HfHgCu4 (No. 216)
functional: r2SCAN
lowest optical phonon at the zone centre (negative if imaginary): 106.9 cm⁻¹

Ti6InBi (No. 187)
functional: r2SCAN
lowest optical phonon at the zone centre (negative if imaginary): 68.95 cm⁻¹

Zr3Se5Te (No. 156)
functional: r2SCAN+D3(BJ)
lowest optical phonon at the zone centre (negative if imaginary): 20.55 cm⁻¹

ScZr2N3 (No. 164)
functional: HSE06
lowest optical phonon at the zone centre (negative if imaginary): 150.4 cm⁻¹